[r2SCAN+rVV10] Rb2NaYCl6 in P21/c: average partial charge on rubidium by Bader partitioning = 0.88 e, average partial charge on sodium by Bader partitioning = 0.88 e, average partial charge on yttrium by Bader partitioning = 2.18 e, average partial charge on chlorine by Bader partitioning = -0.80 e
[r²SCAN] V2FeCo9 in P4/mmm, no. 123: width of the energy range where the principal components of Re ε differ in sign = 0.00 eV, mean imaginary part of the interband dielectric function from 800 to 2500 nm = 57
[r2SCAN+U] BaZnWF7 in P2_1/c, no. 14: computed E_g (direct) = 3.43 eV, computed E_g (with SOC) = 3.30 eV
[r²SCAN] Mg3In2Sn3 in Immm, no. 71: heat of formation = -0.1 eV atom⁻¹